First-principles data

m-hafnium oxide, fluorine in an interstitial position (Fᵢ), total spin moment of 1 μB in the 0 charge state and 0 μB in the -1 charge state, with a metastable structure in the 0 charge state / HISS (remark: the host also self-traps holes; such barriers missed their lab check, and real ones can be far lower) / Marcus barrier for hole capture in charge state -1: 0.00 eV
4H-SiC [P63mc], Pd on Si's site, on the hexagonal site of Si, net spin 3 μB at charge -1 and 2 μB at charge -2 / DD-r²SCAN (remark: such barriers missed their lab check, and real ones can be far lower) / electron capture barrier from Marcus theory (initial charge state -1): 0.24 eV
beta-silicon nitride [#176], silver substitutional on silicon (Ag_{Si}), net spin moment: 2 μB for charge -1, 1 μB for charge -2 / DFT-r2SCAN (remark: such barriers missed their lab check, and real ones can be far lower) / Marcus barrier for hole capture in charge state -2: 0.47 eV
β-gallium oxide, defect pair of hydrogen in an interstitial position and an oxygen vacancy (Hᵢ–V_{O}), 3-fold Ga-coordinated O site, mean distance 1.91 Å, total magnetic moment 0 μB for q = +3 and 1 μB for q = +2, metastable configuration for q = +3 / DFT-HSE06 (remark: it has rearranged away from the named sites; one charge is never the lowest (negative U); the pair isn't bound at some charges; one vibration describes it poorly; the host also self-traps holes; from an extrapolated curve; such barriers missed their lab check, and real ones can be far lower) / Marcus barrier for hole capture in charge state +2: 0.02 eV
diamond cubic silicon [#227], substitutional chromium impurity (Cr_{Si}), net spin moment: 2 μB for charge 0, 3 μB for charge -1 / DFT-HSE06 (remark: may be a broken-symmetry spin state; such barriers missed their lab check, and real ones can be far lower) / electron capture barrier from Marcus theory (initial charge state 0): 0.02 eV / Marcus barrier for hole capture in charge state -1: 0.89 eV
quartz (silica) [#154], silicon interstitial (Siᵢ), total spin moment of 0 μB in the +2 charge state and 1 μB in the +1 charge state, with a metastable structure in the +2 charge state / DD-r²SCAN (remark: one vibration describes it poorly; other motions may carry the capture; the carrier changes its orbital on the way; such barriers missed their lab check, and real ones can be far lower) / electron capture barrier from Marcus theory (initial charge state +2): 0.62 eV / Marcus barrier for hole capture in charge state +1: 0.68 eV
diamond-cubic germanium [#227], titanium in an interstitial position (Tiᵢ), net spin moment: 2 μB for charge +2, 3 μB for charge +1 / DFT-HSE06 (remark: such barriers missed their lab check, and real ones can be far lower) / electron capture barrier from Marcus theory (initial charge state +2): 1.61 eV / Marcus barrier for hole capture in charge state +1: 0.03 eV
sapphire (alumina), hafnium substitutional on aluminum (Hf_{Al}), net spin moment: 0 μB for charge -1, 1 μB for charge -2 / DFT-r2SCAN (remark: one charge would lose its carrier to a band; from an extrapolated curve; such barriers missed their lab check, and real ones can be far lower) / electron capture barrier from Marcus theory (initial charge state -1): 0.34 eV
monoclinic zirconia, rhodium substitutional on zirconium (Rh_{Zr}), net spin moment: 3 μB for charge +2, 2 μB for charge +1 / DD-r²SCAN (remark: the same atoms are lower as another defect; the carrier changes its orbital on the way; the host also self-traps holes; such barriers missed their lab check, and real ones can be far lower) / Marcus barrier for hole capture in charge state +1: 0.01 eV
wurtzite GaN [P63mc], vacancy of Ga next to a vacancy of N, net spin 0 μB at charge 0 and 1 μB at charge -1 / DD-r²SCAN (remark: a lower electronic state was found; such barriers missed their lab check, and real ones can be far lower) / electron capture barrier from Marcus theory (initial charge state 0): 0.02 eV / Marcus barrier for hole capture in charge state -1: 0.00 eV
carbon (C) [#227], substitutional osmium impurity (Os_{C}), net spin moment: 0 μB for charge 0, 1 μB for charge -1 / DD-r²SCAN (remark: such barriers missed their lab check, and real ones can be far lower) / electron capture barrier from Marcus theory (initial charge state 0): 0.00 eV
ordered Hf₀.₅Zr₀.₅O₂ [#7], copper substitutional on hafnium (Cu_{Hf}), net spin moment: 3 μB for charge 0, 2 μB for charge -1 / HISS (remark: the same atoms are lower as another defect; the spin is unsure; a lower electronic state was found; a real capture probably passes through an excited state; such barriers missed their lab check, and real ones can be far lower) / electron capture barrier from Marcus theory (initial charge state 0): 2.49 eV
IGZO (InGaZnO₄) [#10], defect pair of an oxygen vacancy and an aluminum substitutional on zinc (V_{O}–Al_{Zn}), cation-ordered model, O sublattice site surrounded by 2 Ga + 2 Zn at 2.03 Å on average, spin moment 1 μB at charge +2 and 0 μB at charge +1, higher-energy local minimum at charge +2 / DFT-HSE06 (remark: one charge is never the lowest (negative U); the pair isn't bound at some charges; such barriers missed their lab check, and real ones can be far lower) / electron capture barrier from Marcus theory (initial charge state +2): 0.01 eV / height of the crossing point above the initial-state minimum in the configuration coordinate diagram, hole capture at q = +1: 0.02 eV / Marcus barrier for hole capture in charge state +1: 0.03 eV
zinc-blende gallium arsenide, arsenic vacancy (V_{As}), net spin moment: 1 μB for charge 0, 0 μB for charge -1 / DD-r²SCAN (remark: one charge is never the lowest (negative U); one vibration describes it poorly; from an extrapolated curve; such barriers missed their lab check, and real ones can be far lower) / electron capture barrier from Marcus theory (initial charge state 0): 0.00 eV / height of the crossing point above the initial-state minimum in the configuration coordinate diagram, hole capture at q = -1: 0.13 eV / Marcus barrier for hole capture in charge state -1: 0.01 eV
zinc-blende Si₀.₅Ge₀.₅ [#216], defect pair of a silicon vacancy and a gallium substitutional on silicon (V_{Si}–Ga_{Si}), chemically ordered alloy, total spin moment of 0 μ_B in the +1 charge state and 1 μ_B in the 0 charge state / DFT-HSE06 (remark: the same atoms are lower as another defect; the carrier changes its orbital on the way; such barriers missed their lab check, and real ones can be far lower) / electron capture barrier from Marcus theory (initial charge state +1): 1.60 eV / height of the crossing point above the initial-state minimum in the configuration coordinate diagram, hole capture at q = 0: 0.00 eV / Marcus barrier for hole capture in charge state 0: 0.00 eV
Si2N2O [Cmc21], Zn on Si's site, net spin 1 μB at charge -1 and 0 μB at charge -2 / HISS (remark: such barriers missed their lab check, and real ones can be far lower) / Marcus barrier for hole capture in charge state -2: 0.40 eV